{"formula": "tetragonal Hf2Rh2Au", "sg": "P4/mbm, tetragonal", "xc": "r2SCAN", "electrons per atom (filled shells, Hf 5d)": 2.9, "band centre from the Fermi level (filled shells, Hf 5d) [eV]": -2.95, "electrons per atom (filled shells, Rh 4d)": 8.3, "band centre from the Fermi level (filled shells, Rh 4d) [eV]": -3.03, "electrons per atom (filled shells, Au 5d)": 9.6, "band centre from the Fermi level (filled shells, Au 5d) [eV]": -4.77}